Computed values

[r2SCAN+rVV10] film of orthorhombic NiSi(011) on monoclinic GaTe(20-1): shortest film–substrate distance = 2.62 angstrom, interfacial dipole = 0.71 eV
[r2SCAN+rVV10] film of cubic Laves phase NdMg2(100) on tetragonal TiAlN2(001) [rock salt (100)]: work of separation W_sep = 1.50 J m-2, shortest film–substrate distance = 2.56 angstrom, contact potential across the interface = 1.47 eV
[r2SCAN+rVV10] film of monoclinic AlNbO4(110) on cubic Bi2Sn2O7(110): work of separation W_sep = 1.19 J m-2, shortest film–substrate distance = 1.85 angstrom, interfacial dipole = 0.87 eV
[r2SCAN with hybrid band edges] amorphous Si0.8Ga0.2O1.9 deposited on GaAs (remark: a learned potential made the glass; this method failed its lab check): conduction band offset (insulator minus the semiconductor) = 2.78 eV, valence band offset (barrier for holes from the semiconductor into the insulator) = 4.208 eV
[r2SCAN+rVV10] I4/mcm W5Si3(101) on P-3m1 Ta2C(01-11): work of separation W_sep = 4.56 J m-2, shortest film–substrate distance = 2.15 angstrom, contact potential across the interface = 0.20 eV
[a dielectric-dependent hybrid + spin-orbit coupling] LaScO3–BaTiO3 heterointerface on BaTiO3(001): valence band offset of the first layer with respect to the second layer = -0.210 eV, calculated Eg(first layer) = 6.198 eV, calculated Eg(second layer) = 3.187 eV
[r2SCAN+rVV10] film of rhombohedral Ba3Nb2O8(01-12) on tetragonal ThOTe(001): work of separation W_sep = 0.57 J m-2, shortest film–substrate distance = 2.26 angstrom, interfacial dipole = -1.75 eV
[r2SCAN+rVV10] R-3c Ga2O3(0001) on P-6m2 WC(11-20) (remark: this method missed its lab check): clamped-ion relative permittivity of the film in the thickness direction = 3.95
[r2SCAN+rVV10] film of hexagonal Pt2Ge(10-10) on cubic Sr3SnO(110): work of separation W_sep = 2.09 J m-2, shortest film–substrate distance = 2.68 angstrom, contact potential across the interface = 3.14 eV
[r2SCAN with HSE06 band edges] In/ZnO(000-1) Schottky contact (remark: this method failed its lab check): n-type barrier height = 0.13 eV, p-type barrier height = 2.37 eV; vs measured: In on ZnO: Schottky barrier for electrons = 0.3 eV (300 K, n-type; average where reported values spread)
[r2SCAN+rVV10] Pd(001) on MgWO4(010) (wolframite structure) (remark: this method failed a lab check: a work of adhesion's change between two substrates): work of separation W_sep = 0.82 J m-2, adhesion energy Wad (capped at twice the metal's surface energy) = 0.82 J m-2, Young–Dupré contact angle = 127 deg
[r2SCAN+rVV10] film of hexagonal Ti2AlC(0001) on cubic ZnTe(110) (remark: this method failed a lab check: work of separation): work of separation W_sep = 2.37 J m-2